DFT results

According to DFT-HSE06, Ba1 P1 Ru1 [P4/nmm] has a formation energy of -1.02 eV per atom. At the DFT-r2SCAN level, Hf1 Mo2 O1 [Cmmm] (remark: without LO-TO splitting) shows a highest optical phonon frequency at Γ of 439 1/cm. At the DFT-HSE06 level, B2 ZnMn (remark: without LO-TO splitting) shows a highest optical phonon frequency at Γ of 201 1/cm. At the evGW@r2SCAN level, Be2PN3 [Cmc21] shows a calculated min. direct gap of 7.204 eV.